Simulation summary

| formula | space group | case | method | computed smallest direct gap [eV] |
|---|---|---|---|---|
| trigonal MgBrI | P3m1 | [11-20] axis strained by +1.6%, remaining dimensions unchanged | GW (G0W0@PBE) | 4.837 |
| rhombohedral Ba2CdB6O12 | R-3 | - | HSE06@PBE | 6.378 |
| Ga5AlP6 | P3m1 | -1% biaxial strain in the (0001) plane | HSE06@PBE | 2.324 |
| tetragonal ScAlN2 | P4/mmm | - | PBE0 | 2.594 |